α-AlF3(01-12) at its sixfold site, reaction Al(dmae)* + F* + Hdmae(g) → Al(dmae)2* + HF(g) (dmae = 2-dimethylaminoethoxide) at a top Al atom (originally bonded to 6 F), 1.92 nm² cell / ωB97M-V//r2SCAN+rVV10 (remark: not checked against measurements; crowded by its periodic images) / energy change on ligand uptake -0.42 eV